crystal & space group & theory & formation enthalpy [eV atom⁻¹] \\
\hline
TiCu$_3$S$_4$ & #215 & r²SCAN+rVV10 & -0.73 \\